DFT (r2SCAN) predicts that La3AlC (space group Pm-3m) has a formation energy of -0.32 eV per atom.
PBEsol+D3(BJ) predicts that AgC$_{2}$Cs (space group P4$_{2}$/mmc) (remark: doubtful: it relaxed to a cell whose proportions differ from the given one's by over 8%) has a formation energy of 0.54 eV per atom.
DFT (r2SCAN) predicts that AgAlGa$_{4}$S$_{8}$ (space group P$\bar{4}$2m) has a formation energy of -0.85 eV per atom.
DFT (PBEsol) gives IrSiTa (space group F$\bar{4}$3m) a formation energy of -0.72 eV per atom.
DFT (r2SCAN) gives C$_{3}$MoNbW (space group Cm) a formation energy of -0.22 eV per atom.
r²SCAN+SOC predicts that BaS$_{3}$Sn (space group C2/m) has a formation energy of -1.30 eV per atom.
mBEEF predicts that Hf5In (space group P-62m) has a formation energy of -0.09 eV per atom.
MS1 predicts that Zr4CN (space group Cmmm) has a formation energy of -0.96 eV per atom.